Calculated properties

[r²SCAN with HSE06 band edges] rhombohedral AgBiSe2 (R-3m): p-type pinning level above the valence band edge = 0.02 eV, depth of the n-type pinning level below EC = 0.32 eV
[r²SCAN with HSE06 band edges] LaPdSbO6 (P312), Pd vacancy (remark: further charges may be stable): unpaired electron number in the q = +1 state = 1, unpaired electron number in the q = 0 state = 0.00, unpaired electron number in the q = -1 state = 1, unpaired electron number in the q = -2 state = 0.00, unpaired electron number in the q = -4 state = 0.00